Relaxed structures from a DFT study of C substituting for Si at the metastable form of the coincidence interface of Si-terminated NiSi2(111) with N-terminated TiN(111)

They can include metastable forms and reference structures, such as a clean host or a free molecule. Learned potentials proposed many of the starting structures, and made any amorphous part.

A slab (CN48Ni36Si71Ti36), relaxed in r2SCAN with the first 45 atoms held:
192
Lattice="9.52 3.2978 0 -7.616 6.5957 0 0 0 37.06" pbc="T T F"
Ti 0.23 1.734 12.432
Ti 2.212 3.739 12.417
Ti -0.53 4.455 12.404
Ti -3.425 4.989 12.533
Ti -6.394 5.539 12.548
Ti -2.58 2.3 12.554
Ti 7.956 2.834 12.62
Ti 5.018 3.283 12.619
Ti 4.136 5.991 12.556
Ti 1.374 6.605 12.563
Ti -1.523 7.114 12.591
Ti -4.482 7.619 12.559
N 1.815 2.122 13.595
N -0.968 2.896 13.588
N 1.079 4.915 13.586
N 6.617 3.94 13.657
N -1.768 5.422 13.721
N 0.097 7.712 13.653
N -2.883 8.163 13.653
N 0.018 0.171 13.757
N -3.869 3.402 13.806
N 3.673 4.339 13.753
N -4.79 5.954 13.805
N 2.978 7.175 13.816
Si -5.063 4.414 14.689
Si 0.92 1.249 14.901
Si -1.271 4.122 14.89
Si 2.285 4.577 14.89
Si 6.45 4.294 15.331
Si 0.495 7.688 15.328
Si -3.096 7.839 15.33
Ni -3.22 3.271 15.869
Ni -4.995 6.576 15.873
Ni 2.54 6.683 15.871
Ni 0.652 3.313 16.087
Ni 8.339 3.252 16.106
Ni 4.474 3.402 16.109
Ni -1.339 6.583 16.13
Si -1.232 2.18 16.622
Si 2.574 2.246 16.631
Si 0.606 5.511 16.635
Si 6.363 2.216 16.683
Si -3.17 5.428 16.709
Si 4.391 5.565 16.71
Si 2.633 8.836 16.715
N 0.004 0.008 6.516
N 4.776 1.66 6.526
N 1.918 2.204 6.501
N -0.951 2.757 6.5
N -3.806 3.309 6.519
N 6.666 3.854 6.528
N 3.822 4.408 6.516
N 0.964 4.966 6.5
N -1.897 5.514 6.512
N -4.75 6.054 6.518
N 2.866 7.162 6.52
N 0.007 7.716 6.527
Ti 1.592 0.562 7.323
Ti -1.262 1.109 7.331
Ti 3.501 2.761 7.33
Ti 0.643 3.31 7.298
Ti -2.212 3.862 7.318
Ti -5.069 4.41 7.335
Ti 5.408 4.958 7.342
Ti 2.549 5.506 7.323
Ti -0.31 6.06 7.326
Ti -3.167 6.613 7.337
Ti 1.593 8.253 7.343
Ti 6.355 2.211 7.362
N 0.315 1.655 8.839
N 2.24 3.852 8.838
N -0.625 4.42 8.835
N -2.549 2.211 8.867
N 7.933 2.769 8.886
N 5.084 3.298 8.885
N -3.481 4.961 8.879
N -6.343 5.509 8.884
N 4.133 6.053 8.883
N 1.289 6.623 8.866
N -1.567 7.162 8.881
N -4.426 7.69 8.865
Ti 0.003 0.01 10.014
Ti 1.913 2.192 9.979
Ti -0.959 2.765 9.974
Ti -3.813 3.313 10.035
Ti 3.819 4.407 10.013
Ti 0.976 4.97 9.973
Ti -1.896 5.514 9.998
Ti -4.751 6.047 10.036
Ti 2.873 7.167 10.043
Ti 6.653 3.864 10.066
Ti 0.024 7.722 10.062
Ti -2.845 8.24 10.06
N 1.581 0.55 11.249
N 0.642 3.308 11.178
N -2.216 3.877 11.239
N 2.562 5.499 11.249
N 6.355 2.213 11.346
N 3.509 2.709 11.268
N -5.07 4.408 11.298
N 8.212 4.427 11.269
N 5.385 4.946 11.3
N -0.27 6.093 11.259
N -3.146 6.6 11.29
N 1.592 8.277 11.301
Si -3.193 3.299 18.179
Si -5.031 6.573 18.179
Si 2.563 6.65 18.18
Si 0.651 3.308 18.301
Si 8.324 3.321 18.314
Si 4.425 3.36 18.314
Si -1.272 6.565 18.331
Ni -1.293 2.227 19.042
Ni 2.564 2.154 19.017
Ni 6.361 2.226 19.01
Ni 0.688 5.539 19.032
Ni -3.174 5.469 19.079
Ni 4.432 5.554 19.081
Ni 2.595 8.811 19.093
Si 0.642 1.123 19.805
Si -1.237 4.417 19.799
Si 2.552 4.381 19.776
Si 6.339 4.426 19.808
Si -3.149 7.688 19.8
Si 0.658 7.725 19.799
Si -5.058 4.417 19.861
Si 2.568 2.169 21.345
Si -1.269 2.218 21.374
Si 6.357 2.23 21.354
Si -3.161 5.499 21.384
Si 0.668 5.517 21.354
Si 4.45 5.529 21.384
Si 2.564 8.806 21.399
Ni -1.231 4.428 22.132
Ni 2.561 4.35 22.091
Ni -3.133 7.7 22.132
Ni 0.623 7.721 22.137
Ni 0.643 1.117 22.153
Ni -5.056 4.424 22.197
Ni 6.34 4.425 22.155
Si 2.536 6.572 22.825
Si -3.137 3.33 22.933
Si 0.647 3.313 22.93
Si 4.462 3.289 22.945
Si 8.246 3.325 22.918
Si -5.042 6.634 22.945
Si -1.26 6.61 22.968
Si 2.556 4.35 24.44
Si 0.652 1.13 24.505
Si -5.047 4.429 24.5
Si -1.253 4.435 24.49
Si 6.358 4.429 24.505
Si -3.137 7.72 24.497
Si 0.601 7.718 24.474
Ni 2.504 6.534 25.063
Ni 8.242 3.338 25.233
Ni -3.126 3.35 25.238
Ni 0.64 3.325 25.259
Ni 4.468 3.299 25.276
Ni -1.274 6.618 25.315
Ni -5.023 6.661 25.266
Si 2.548 8.763 25.77
Si 4.453 5.539 25.932
Si -1.26 2.215 26.087
Si 2.559 2.242 26.14
Si 6.389 2.234 26.143
Si 0.627 5.536 26.068
Si -3.174 5.533 26.187
Si 2.49 6.51 27.419
Si -3.116 3.362 27.647
Si 0.627 3.382 27.571
Si 8.385 3.342 27.71
Si 4.481 3.379 27.683
Si -1.314 6.657 27.736
Si -5.065 6.776 27.756
Ni 2.7 8.614 27.891
Ni 4.429 5.647 28.127
Ni -1.249 2.261 28.361
Ni 6.43 2.287 28.434
Ni 2.543 2.4 28.449
Ni 0.634 5.62 28.383
Ni -3.248 5.529 28.518
Ni 0.658 0.661 29.164
Si -1.224 4.441 29.181
Si 6.254 4.563 29.193
Si -3.153 7.808 29.175
Si 2.591 4.606 29.261
Si 0.955 7.861 29.251
Si 4.288 7.822 29.597
C 2.602 8.699 29.835
Si 0.555 2.705 30.03
Si 4.42 5.565 30.534

A slab (CN48Ni36Si71Ti36), relaxed in r2SCAN with the first 45 atoms held:
192
Lattice="9.52 3.2978 0 -7.616 6.5957 0 0 0 37.06" pbc="T T F"
Ti 0.23 1.734 12.432
Ti 2.212 3.739 12.417
Ti -0.53 4.455 12.404
Ti -3.425 4.989 12.533
Ti -6.394 5.539 12.548
Ti -2.58 2.3 12.554
Ti 7.956 2.834 12.62
Ti 5.018 3.283 12.619
Ti 4.136 5.991 12.556
Ti 1.374 6.605 12.563
Ti -1.523 7.114 12.591
Ti -4.482 7.619 12.559
N 1.815 2.122 13.595
N -0.968 2.896 13.588
N 1.079 4.915 13.586
N 6.617 3.94 13.657
N -1.768 5.422 13.721
N 0.097 7.712 13.653
N -2.883 8.163 13.653
N 0.018 0.171 13.757
N -3.869 3.402 13.806
N 3.673 4.339 13.753
N -4.79 5.954 13.805
N 2.978 7.175 13.816
Si -5.063 4.414 14.689
Si 0.92 1.249 14.901
Si -1.271 4.122 14.89
Si 2.285 4.577 14.89
Si 6.45 4.294 15.331
Si 0.495 7.688 15.328
Si -3.096 7.839 15.33
Ni -3.22 3.271 15.869
Ni -4.995 6.576 15.873
Ni 2.54 6.683 15.871
Ni 0.652 3.313 16.087
Ni 8.339 3.252 16.106
Ni 4.474 3.402 16.109
Ni -1.339 6.583 16.13
Si -1.232 2.18 16.622
Si 2.574 2.246 16.631
Si 0.606 5.511 16.635
Si 6.363 2.216 16.683
Si -3.17 5.428 16.709
Si 4.391 5.565 16.71
Si 2.633 8.836 16.715
C 7.934 2.753 6.205
N 9.226 3.204 6.403
N 6.898 3.648 6.408
N 0.063 8.007 6.417
N 1.879 2.174 6.481
N 3.861 4.385 6.492
N 0.958 5.009 6.481
N -1.878 5.551 6.49
N -4.802 6.048 6.494
N 5.736 6.564 6.491
N 4.793 1.662 6.583
N -0.957 2.737 6.56
N 2.851 7.172 6.576
Ti 1.531 0.542 7.262
Ti 3.459 2.738 7.349
Ti 0.644 3.353 7.32
Ti -2.2 3.904 7.34
Ti 5.457 4.914 7.26
Ti 2.585 5.476 7.344
Ti -0.302 6.111 7.272
Ti -5.039 4.372 7.354
Ti -3.218 6.598 7.351
Ti -1.242 1.251 7.625
Ti 1.704 8.156 7.63
Ti 6.216 2.159 7.653
N 0.325 1.642 8.801
N 5.085 3.305 8.844
N 2.236 3.849 8.789
N -0.62 4.45 8.777
N -3.483 4.956 8.822
N -6.344 5.515 8.844
N 6.96 5.499 8.822
N 4.151 6.032 8.825
N 1.273 6.617 8.827
N -1.559 7.154 8.843
N -4.456 7.678 8.807
N 7.929 2.768 8.948
Ti 1.888 2.187 9.978
Ti -0.95 2.8 10.016
Ti -3.797 3.294 10.025
Ti 3.829 4.397 10.015
Ti 0.974 4.987 9.981
Ti -1.899 5.531 10.004
Ti -4.769 6.033 10.031
Ti -0.007 0.007 10.097
Ti 6.651 3.86 10.137
Ti 2.895 7.146 10.077
Ti 0.028 7.734 10.139
Ti -2.883 8.22 10.092
N 0.652 3.314 11.182
N -2.223 3.888 11.24
N 1.588 0.55 11.255
N -1.312 1.143 11.286
N 3.501 2.709 11.269
N -5.059 4.403 11.299
N 5.377 4.952 11.304
N 2.566 5.489 11.25
N -0.272 6.086 11.265
N -3.157 6.589 11.294
N 1.601 8.266 11.319
N 6.339 2.21 11.359
Si -3.192 3.297 18.178
Si -5.029 6.576 18.18
Si 2.565 6.651 18.181
Si 0.657 3.312 18.302
Si 8.323 3.321 18.314
Si 4.426 3.358 18.316
Si -1.273 6.565 18.33
Ni -1.288 2.23 19.032
Ni 2.566 2.157 19.028
Ni 6.362 2.222 19.013
Ni 0.689 5.543 19.029
Ni -3.175 5.466 19.078
Ni 4.434 5.551 19.082
Ni 2.596 8.815 19.088
Si 0.641 1.125 19.804
Si -1.233 4.419 19.794
Si 2.55 4.387 19.779
Si 6.347 4.425 19.799
Si -3.147 7.684 19.8
Si 0.662 7.727 19.801
Si -5.062 4.416 19.856
Si -1.258 2.225 21.366
Si 2.566 2.178 21.358
Si 6.361 2.224 21.356
Si -3.164 5.493 21.383
Si 0.669 5.525 21.355
Si 4.453 5.525 21.385
Si 2.566 8.812 21.394
Ni -1.225 4.432 22.124
Ni 2.553 4.369 22.097
Ni 6.362 4.422 22.134
Ni -3.136 7.69 22.133
Ni 0.636 7.726 22.137
Ni 0.64 1.123 22.151
Ni -5.067 4.418 22.188
Si -3.137 3.33 22.906
Si 0.647 3.313 22.946
Si 4.467 3.298 22.899
Si 8.259 3.321 22.934
Si -5.057 6.628 22.93
Si 2.536 6.582 22.863
Si -1.244 6.612 22.958
Si 0.649 1.133 24.523
Si -5.071 4.43 24.493
Si -1.234 4.43 24.49
Si 2.546 4.365 24.45
Si 6.387 4.432 24.482
Si -3.139 7.709 24.489
Si 0.63 7.719 24.484
Ni 2.511 6.552 25.122
Ni 4.484 3.305 25.191
Ni -3.135 3.353 25.192
Ni -5.046 6.646 25.236
Ni 0.645 3.319 25.276
Ni 8.262 3.328 25.258
Ni -1.247 6.616 25.288
Si 4.46 5.528 25.898
Si 2.559 8.766 25.903
Si -1.259 2.232 26.082
Si 2.563 2.244 26.07
Si 6.382 2.232 26.081
Si -3.174 5.544 26.092
Si 0.637 5.49 26.105
Si 2.496 6.528 27.499
Si -3.175 3.391 27.576
Si 4.535 3.374 27.575
Si -1.256 6.642 27.69
Si -5.083 6.739 27.716
Si 0.633 3.256 27.811
Si 8.372 3.35 27.756
Ni 4.446 5.595 28.087
Ni 2.651 8.616 28.082
Ni -1.383 2.286 28.33
Ni 2.682 2.373 28.312
Ni 6.418 2.262 28.359
Ni 0.635 5.533 28.401
Ni -3.197 5.562 28.382
Ni 0.673 1.023 28.78
Si -1.298 4.442 29.073
Si -3.138 7.787 29.061
Si 2.639 4.53 29.179
Si 6.266 4.508 29.162
Si 0.721 7.751 29.182
Si -5.035 4.381 29.322
Si 2.522 9.118 30.283
Si 4.457 5.512 30.495
